r2SCAN ΔSCF on r2SCAN+rVV10 geometries predicts that a surface Hf atom (bonded to 6 O, and to C of the adsorbate; 1.4 Å below the adsorbate-free surface's top heavy atom) beside intact adsorbed AlMe3 on am-HfO₂ with a surface OH concentration of 6.7 per nm² (adsorption density 0.84 nm⁻²) (remark: its lab check passed, but had no case like this; one small patch, and a learned potential made the glass; its calibration, in a metal, may not carry over; a bond of the surface opens; less sure for a transition metal in a compound) has a Hf 4f7/2 core ionization energy (relative to the vacuum level of the surface with no adsorbate, calibrated using one experimental peak) of 21.39 eV.